| Formula | System | Method | Remark | Barrier height from the adsorbed reactant to the transition state [eV] |
|---|---|---|---|---|
| the reaction Ru(dmbd)(CO)3* → Ru(CO)3* + dmbd* on Ru(0001) | dmbd: 2,3-dimethylbutadiene | optB88-vdW//rev-vdW-DF2 | the same calculation in rev-vdW-DF2 missed its lab check; a ligand is bound by another atom than usual; the path may rise further; only an estimate, as no saddle converged | 1.31 |
| hydrogen transfer from adsorbed CH3CH2CH2 to the Si-terminated (10-11) surface of hexagonal MoSi2 to form adsorbed CH3CH2CH | - | rev-vdW-DF2 | this method missed its lab check | 0.76 |